TaNi3Pd2 in #65 / DFT-r2SCAN / formation energy -0.23 eV per atom
TiPd3Au2 in #65 / DFT-r2SCAN / formation energy -0.46 eV per atom
Ca5YMg6 in #71 / DFT-r2SCAN / formation energy -0.08 eV per atom
Y6BiSb3As2 in #12 / r2SCAN+rVV10 / formation energy -1.47 eV per atom